Simulation summary

gas-phase negative ion formation via e⁻ + SnH(OH)₂ → Sn(OH)₂ + H⁻; CCSD(T)//ωB97X-D3(BJ) (remark: not checked against measurements); thermochemical threshold energy at 0 K: 0.15 eV
Au⁻ formation via the gas-phase ion-pair process Au(CO) + e → Au⁻ + CO⁺ + e; r2SCAN-D4//ωB97X-D3(BJ) (remark: not checked against measurements); thermochemical threshold energy at 0 K: 12.66 eV
gas-phase dissociative electron attachment e⁻ + B(OMe)3 → B(OMe)2 + OCH3⁻; r2SCAN-D4//ωB97X-D3(BJ) (remark: not checked against measurements); thermochemical threshold energy at 0 K: 4.01 eV
gas-phase dissociative ionization e⁻ + Si(NHSiMe3) → Si + NHSiMe3⁺ (rearranged) + 2 e⁻; ωB97M-V//ωB97X-D3(BJ) (remark: not checked against measurements); thermochemical threshold energy at 0 K: 10.22 eV
the gas-phase dissociative electron attachment e⁻ + GeMe4 → GeMe3⁻ + CH3; ωB97M-V//ωB97X-D3(BJ) (remark: not checked against measurements); thermochemical threshold energy at 0 K: 2.22 eV
electron-induced heterolytic cleavage CI$_{2}$ → CI⁺ + I⁻ in the gas phase; CCSD(T)//ωB97X-D3(BJ) (remark: not checked against measurements); thermochemical threshold energy at 0 K: 7.48 eV
the gas-phase dissociative electron attachment e⁻ + MoCp(OMe)2 → Mo(OMe)2 + Cp⁻; r2SCAN-D4//ωB97X-D3(BJ) (remark: not checked against measurements; a ground state's spin is unsure); thermochemical threshold energy at 0 K: 2.12 eV
gas-phase dissociative electron capture by [SiCl$_{2}$(thf)] producing Cl⁻ and neutral [SiCl(thf)], thf: tetrahydrofuran; PBE0-D3(BJ)//ωB97X-D3(BJ) (remark: not checked against measurements); thermochemical threshold energy at 0 K: 0.85 eV
gas-phase dissociative ionization e⁻ + HfCl3(NEtMe) → HfCl2(NEtMe)⁺ (rearranged) + Cl + 2 e⁻; r2SCAN-D4//ωB97X-D3(BJ) (remark: not checked against measurements); thermochemical threshold energy at 0 K: 11.74 eV
gas-phase dissociative ionization e⁻ + GeMe3(O2CH) → GeMe2(O2CH) + CH3⁺ + 2 e⁻; B2GP-PLYP-D3(BJ)//ωB97X-D3(BJ) (remark: not checked against measurements); thermochemical threshold energy at 0 K: 13.23 eV
electron-induced heterolytic cleavage Hf(GeH$_{3}$)Cl$_{3}$ → Hf(GeH$_{3}$)Cl$_{2}$⁺ + Cl⁻ in the gas phase; PBE0-D3(BJ)//ωB97X-D3(BJ) (remark: not checked against measurements); thermochemical threshold energy at 0 K: 9.17 eV
the gas-phase dissociative ionization e⁻ + InCl2(SMe) → InCl(SMe) + Cl⁺ + 2 e⁻; PBE0-D3(BJ)//ωB97X-D3(BJ) (remark: not checked against measurements); thermochemical threshold energy at 0 K: 16.68 eV
gas-phase electron-impact dissociative ionization AsH(SiH$_{3}$) + e⁻ → As(SiH$_{3}$)⁺ (rearranged) + H + 2e⁻; PBE0-D3(BJ)//ωB97X-D3(BJ) (remark: not checked against measurements); thermochemical threshold energy at 0 K: 11.13 eV
gas-phase ion-pair formation e⁻ + MoCp(CO) → MoCp⁻ + CO⁺ + e⁻; PBE0-D3(BJ)//ωB97X-D3(BJ) (remark: not checked against measurements; a ground state's spin is unsure); thermochemical threshold energy at 0 K: 15.36 eV
the gas-phase dissociative electron attachment e⁻ + CuCl(py) → CuCl⁻ + pyridine, py: pyridine; r2SCAN-D4//ωB97X-D3(BJ) (remark: not checked against measurements); thermochemical threshold energy at 0 K: 0.64 eV
the gas-phase dissociative ionization e⁻ + CoF3 → CoF2⁺ + F + 2 e⁻; PBE0-D3(BJ)//ωB97X-D3(BJ) (remark: not checked against measurements); thermochemical threshold energy at 0 K: 14.02 eV
gas-phase ion-pair formation e⁻ + SiMe2(NEt2) → SiMe(NEt2)⁺ + CH3⁻ + e⁻; r2SCAN-D4//ωB97X-D3(BJ) (remark: not checked against measurements); thermochemical threshold energy at 0 K: 9.34 eV
non-resonant production of the fragment ion pair B⁺ + NH$_{2}$⁻ by electron impact on gaseous B(NH$_{2}$); PBE0-D3(BJ)//ωB97X-D3(BJ) (remark: not checked against measurements); thermochemical threshold energy at 0 K: 13.64 eV
gas-phase DEA pathway of GeF(NH$_{2}$) with GeF⁻ as the ionic fragment and NH$_{2}$ as the neutral fragment; PBE0-D3(BJ)//ωB97X-D3(BJ) (remark: not checked against measurements); thermochemical threshold energy at 0 K: 2.75 eV
SiH⁺ + OH⁻ channel in the electron-impact ion-pair dissociation of gas-phase SiH(OH); CCSD(T)//ωB97X-D3(BJ) (remark: not checked against measurements); thermochemical threshold energy at 0 K: 11.26 eV
the gas-phase dissociative ionization e⁻ + Ni(CO)3(NH3) → Ni(CO)2(NH3) + CO⁺ + 2 e⁻; B2GP-PLYP-D3(BJ)//ωB97X-D3(BJ) (remark: not checked against measurements); thermochemical threshold energy at 0 K: 15.57 eV
dissociative electron ionisation of an isolated TeOF molecule into TeO⁺, atomic fluorine and 2 outgoing electrons; CCSD(T)//ωB97X-D3(BJ) (remark: not checked against measurements); thermochemical threshold energy at 0 K: 12.88 eV
CF⁺ + CH⁻ channel in the electron-impact ion-pair dissociation of gas-phase C$_{2}$HF, parent molecule: fluoroacetylene; CCSD(T)//ωB97X-D3(BJ) (remark: not checked against measurements); thermochemical threshold energy at 0 K: 15.30 eV
dissociative electron attachment to gas-phase PbI$_{3}$ yielding PbI$_{2}$⁻ + I; r2SCAN-D4//ωB97X-D3(BJ) (remark: not checked against measurements); thermochemical threshold energy at 0 K: -1.23 eV